First-principles data

* Hg3Cs2Br8 (space group C2/m): hybrid DFT (HSE06) theoretical minimum direct band gap 3.74 eV, theoretical energy gap including spin-orbit interaction 3.54 eV, theoretical direct gap Eg,dir with spin-orbit coupling included 3.60 eV
* Cs3La3CeS8 (space group R-3m): hybrid DFT (HSE06) theoretical minimum direct band gap 2.59 eV, theoretical energy gap including spin-orbit interaction 2.45 eV
* C12H9Cl5FeN3P3 (space group P21/m): r2SCAN+rVV10 theoretical minimum direct band gap 2.37 eV
* pyrite-type MnTe2: hybrid DFT (HSE06) theoretical minimum direct band gap 0.67 eV